Calculated properties

oxygen vacancy close to the interface between amorphous SiO₂ and (-201) β-Ga₂O₃, 1.3 Å into the amorphous SiO2 from interface 2, at a site bonded to 2 Si
functional: HSE
remark: one site in one model; this method missed its lab check; includes rebonding
total mass-weighted displacement, +2/0: 21.6 amu^½ Å

ruthenium monosilicide (space group No. 221), Sn_Ru
functional: r²SCAN
net Bader charge of tin: 0.48 e
Sn magnetic moment: 0 Bohr magnetons
Ω_rel: 12.3 Å3
shortest tin-silicon distance: 2.68 Å
shortest tin-ruthenium distance: 2.90 Å

bulk GaSb (F-43m) in which 3.12% of the antimony sites are occupied by tin (impurity density 5.5×10²⁰ cm⁻³), periodic array of neutral dopants, at the undoped r2SCAN+rVV10 lattice, no spin-orbit coupling
functional: TASK on r2SCAN geometries
remark: the same calculation in HSE06 missed its lab check
Burstein–Moss shift of the undoped host at the same hole concentration in the rigid-band approximation: 0.504 eV
optical hole mass with E_F shifted rigidly in the undoped host bands to give the same hole count: 0.306 m₀
unscreened intraband plasma energy ħω_p of the dopant-free host with the Fermi level rigidly shifted to the same hole density: 1.57 eV

HfSiO4 (space group I41/amd), B on Si's site next to interstitial H, charge 0, atom: O with 1 H at 0.97 Å, 2 Hf at 2.10 to 2.21 Å and 1 B at 2.26 Å, 1.0 Å from the defect
functional: HSE06 ΔSCF on r2SCAN geometries
remark: such values missed their lab check
O 1s binding energy shift with respect to the pristine bulk: 0.38 eV